DFT-r2SCAN run on CaAgSb in Pnma finished: mean linear thermal expansion at 300 K in the full quasi-harmonic approximation by r2SCAN = 21.9 10⁻⁶/K, share of the other modes' expansion at 300 K that stiffening modes cancel, by r2SCAN = 0.0 %
PBEsol, quasi-harmonic to first order run on PrB2C2 in I4/mcm finished: mean linear thermal expansion at 300 K by PBEsol = 5.6 10⁻⁶/K, mean linear thermal expansion from 300 to 1000 K by PBEsol = 7.0 10⁻⁶/K, mean Grüneisen parameter at 300 K by PBEsol = 1.20
DFT-r2SCAN run on V2ReAl2Si4 in C222 finished: formation energy = -0.4 eV/atom
DFT-PBEsol run on LuPaO4 in I41/amd finished: volume = 12 Å³/atom
r²SCAN+rVV10 run on Cs2AgCeCl6 in Fm-3m finished: density = 3.80 g/cm³, energy above competing phases = 11 meV/atom, cohesive energy = 3.90 eV/atom
BSE on r²SCAN run on (NO2)H3F4 in Cm finished: linear dichroism of the N K edge = 23.333 Mb, depth of the N K edge's first peak under the conduction band by the Bethe-Salpeter equation = 10.1 eV
DFT-r2SCAN run on RbTlWO4 in C2/m finished: volume = 21 Å³/atom
r²SCAN+rVV10, averaged at 300 K run on Sc2CI2 in R-3m finished: mean hole mass = 0.65 mₑ
r²SCAN+rVV10 run on AgAuI2 in I-42d finished: density = 6.88 g/cm³, energy above competing phases = 123 meV/atom, cohesive energy = 2.51 eV/atom
an independent-particle absorption spectrum (r²SCAN+rVV10, shifted to HSE06's gap) run on NbS2Cl2 in C2/m finished: birefringence at 589 nm = 0.331, refractive index at 589 nm = 2.58, calculated height of the onset of absorption above the band gap = 0.48 eV
DFT-r2SCAN run on NaMg2RhPd2 in P4/mmm finished: phonon-limited resistivity at 300 K = 4 μΩ cm
DFT-r2SCAN run on PaTc2Si2 in I4/mmm finished: formation energy = -0.6 eV/atom
r²SCAN+U run on Cu2NiMnO6 in R3 finished: net magnetic moment = 0.1 μB/atom
r²SCAN+rVV10 run on metatitanic acid in Ima2 finished: depth of the polar well = 10.1 meV per atom, barrier to reversing the polarisation = 10.1 meV per atom
DFT-r2SCAN run on SnSiO4 in I41/a finished: hole mass in the heaviest direction = 11.16 mₑ, holes' distance to the next band at their edge = 0.52 eV, electrons' least distance to the next band, among the states near their edge = 2.32 eV, holes' least distance to the next band, among the states near their edge = 0.00 eV, distance from the electrons' edge to the other spin's = 0.00 eV, distance from the holes' edge to the other spin's = 0.00 eV
DFT-r2SCAN run on Nb2MoC3 in P63/mmc finished: net magnetic moment = 0.0 μB/atom
a fit to the RPA's screening (on r²SCAN's bands) run on hafnium oxysulfide in P213 finished: inverse range of the screening = 1.42 Å⁻¹
DFT-r2SCAN run on V6TcSi in Pm-3 finished: net magnetic moment = 0.0 μB/atom
DFT-HSE06 run on CsHBr4 in C2/m finished: calculated least direct gap = 3.48 eV
r²SCAN+rVV10 run on Li3H2 in P-3m1 finished: density = 0.75 g/cm³, energy above competing phases = 38 meV/atom, cohesive energy = 2.25 eV/atom, states at Fermi level = 0.10 per eV per atom
DFT-r2SCAN run on NaLaGeS4 in P21 finished: volume = 26 Å³/atom
DFT-r2SCAN run on ScNb2Ru3 in P-3m1 finished: density = 9.33 g/cm³, cohesive energy = 6.43 eV/atom, states at Fermi level = 0.49 per eV per atom
DFT-r2SCAN run on CaMg2Sb2 in P-3m1 finished: formation energy = -0.9 eV/atom
r²SCAN+rVV10 run on SrNiGe2 in Cmcm finished: highest plasma frequency of any direction = 5.44 eV, difference between the highest and the lowest plasma frequency = 2.21 eV
r²SCAN+rVV10 run on LiMoO3(OH)·H2O in P21 finished: density = 3.34 g/cm³, energy above competing phases = 31 meV/atom, cohesive energy = 4.57 eV/atom
DFT-r2SCAN run on LaPd7B2 in P-6m2 finished: volume = 18 Å³/atom
the learned potential PET-OMATPES, at its own relaxed structure and not DFT's run on Th3CoAl3Si2 in P-62m finished: volume in a learned potential, at its own relaxed structure = 20.80 Å³ per atom, formation energy in a learned potential, at its own relaxed structures = -0.591 eV per atom, energy above rivals in a learned potential, at its own relaxed structures = 45 meV per atom
r²SCAN+rVV10 run on Na6HSe2Cl in Fm-3m finished: calculated band gap = 3.4 eV
r²SCAN+rVV10 run on CuBeF4 in P21/c finished: energy above competing phases = 33 meV/atom
DFT-HSE06 run on gold(I) nitride in Pm-3m finished: calculated least direct gap = 1.76 eV
r²SCAN+rVV10 run on alpha-titanium monoxide in C2/m finished: calculated band gap = 0.0 eV
DFT-r2SCAN run on SrCdSbH in P3m1 finished: volume = 24 Å³/atom